formula & space group & case & experiment & method & remark & result \\
\hline
tetragonal Ir2Nb2Ca & No. 139 & - & - & rev-vdW-DF2 & - & average DOS within approximately ±0.4 eV of the Fermi level 0.512 states/eV per atom \\
Ta2WMo & P4/mmm & (110) surface, 9.1 Å film & - & DFT-PBEsol & - & calculated energy gap 0.00 eV \\
(001) monoclinic Ga4SiO8 surface & No. 12 & 15.1-Å-thick slab & - & r2SCAN+D3(BJ) & - & valence band maximum below the vacuum level 6.92 eV \\
(11-20) trigonal ZnCd2SSe2 surface & No. 156 & 8.3-Å-thick slab & - & DFT-PBEsol & - & valence band maximum below the vacuum level 5.83 eV \\
(110) tetragonal ordered PbS0.6Se0.4 surface & No. 139 & 6.0-Å-thick slab & - & DFT-HSE06 & - & E_vac − E_CBM 2.66 eV \\
monoclinic V2Ta4Si5 & No. 15 & Sb atom occupying a Si lattice site (next to 3 Si, 5 Ta and 2 V), 1 of 20 replaced & - & DFT-r2SCAN & - & average DOS within approximately ±0.4 eV of the Fermi level 0.530 states/eV per atom \\
(100) tetragonal Pd8Cr surface & No. 139 & 8.2-Å-thick slab & - & DFT-r2SCAN & not the ground state & mean NN distance 2.688 angstrom; slab thickness between the outermost nuclei 6.767 angstrom; separation of the closest pair of atoms 2.672 angstrom \\
tetragonal Mn2Sc2CSi2 & No. 139 & - & - & PET-OMat-S (machine-learned potential) & - & frequency of the lowest Γ-point optical mode (negative values denote imaginary frequencies) 144.3 cm⁻¹ \\
In3Te2 & - & (11-20)-oriented film, ~9 Å thick, outermost In replaced by Sc & - & DFT-HSE06 & - & calculated energy gap 0.72 eV \\
orthorhombic Nb2Cs5S4Cl9 & No. 71 & Te atom occupying a Cl lattice site (site 2 of 3), 1 of 18 replaced & - & GW (G₀W₀@r2SCAN) & - & calculated electronic gap between occupied and empty levels 2.000 eV \\
trigonal cobalt diselenide (CoSe2) & No. 164 & - & CoSe2 (phase not stated): band gap 0 eV (a metal, no gap) & TM & - & calculated energy gap 0.00 eV \\
tetragonal ordered V3W0.5Mo0.5 & No. 123 & neutral vanadium vacancy (site 3 of 3), supercell size: 32 atoms & - & DFT (LDA) & - & average DOS within approximately ±0.4 eV of the Fermi level 1.283 states/eV per atom \\
hexagonal InTi4N2S & No. 187 & - & - & DFT-r2SCAN & - & average DOS within approximately ±0.4 eV of the Fermi level 0.486 states/eV per atom \\
HfAgZn & - & (11-20) film, about 9 Å thick & - & HISS & - & calculated energy gap 0.00 eV \\
(110) tetragonal Al3Ni2V surface & No. 123 & 7.8-Å-thick slab & - & WC & - & WF 4.42 eV \\
(001) orthorhombic BiInAg surface & No. 71 & 11.7-Å-thick slab & - & HISS & - & calculated energy gap 0.00 eV \\